First-principles data

1. tetragonal WSi$_{2}$ (I4/mmm, tetragonal), chemical (antisite) disorder, LRO parameter 0.76, ordered = 1, random = 0: GGA-PBEsol minimum W–W nearest-neighbor distance 2.54 Å, minimum interatomic distance r$_{min}$ for W-Si pairs 2.38 Å, minimum Si–Si nearest-neighbor distance 2.32 Å
2. Al5W (P6322), randomly placed Al atoms on W sites, 6.2 per 100 lattice sites, or 38% of the W sites: GGA-PBEsol minimum W–W nearest-neighbor distance 4.82 Å, minimum interatomic distance r$_{min}$ for W-Al pairs 2.71 Å, minimum Al–Al nearest-neighbor distance 2.69 Å